Simulation summary

Compound & Space group & Functional & Result \\
\hline
Mn2ZrWO8 & Cmmm & r²SCAN+U & hole mass (along b) 0.64 m_e; hole mass (along a) 4.8 m_e; hole mass (along c) 5.4 m_e \\
C8H9NO9Zn & P-1 & r²SCAN+rVV10 & hole mass (at 12° from b) 5.8 m_e; hole mass (at 27° from [10−1]) 20 m_e; hole mass (at 14° from [101]) 38 m_e \\
CsFe(HPO4)F2 & C222_1 & r²SCAN+U & hole mass (along c) 11 m_e; hole mass (along a) 31 m_e \\
Ba3PbTe4 & Pmmm & r²SCAN+rVV10 & hole mass (along b) 0.72 m_e; hole mass (along c) 0.95 m_e; hole mass (along a) 0.99 m_e \\
Na2Ag2CaBr6 & C2/m & r²SCAN+rVV10 & hole mass (at 15° from [10−1]) 1.6 m_e; hole mass (at 12° from [101]) 4.3 m_e; hole mass (along b) 4.8 m_e \\
Ag2NiSnF8 & P2/m & r²SCAN+U & hole mass (at 2° from [101]) 3.5 m_e \\
AgTaO3 & R3c & r²SCAN & hole mass (in the ab plane) 2.3 m_e; hole mass (along c) 3.8 m_e \\
Cs2BaNpSe4 & P2/m & r²SCAN+rVV10 & hole mass (along a) 0.85 m_e; hole mass (along b) 1.6 m_e; hole mass (normal to the ab plane) 2.7 m_e \\
MgAuF5 & P-1 & r²SCAN & hole mass (at 10° from [01−1]) 1.7 m_e; hole mass (at 12° from [1−1−1]) 4.9 m_e; hole mass (at 25° from [110]) 26 m_e \\
zinc tetraphosphide & P4_12_12 & r²SCAN & hole mass (in the ab plane) 1.0 m_e; hole mass (along c) 1.0 m_e \\
Mn6O7F5 & P1 & r²SCAN+U & hole mass (at 19° from the normal to the bc plane) 8.1 m_e; hole mass (at 18° from c) 18 m_e \\
C14H12ClCoN11 & P21 & r²SCAN+rVV10 & hole mass (at 9° from c) 13 m_e \\